Calculated properties

alpha-quartz SiO2, Sn_Si-Cu_i pair, charge +1, atom: O with 1 Si at 1.65 Å, 1 Cu at 1.89 Å and 1 Sn at 1.99 Å, 1.9 Å from the defect; r²SCAN; ground-state q_Bader(O) -1.43 e; change in O Bader charge relative to the perfect crystal 0.20 e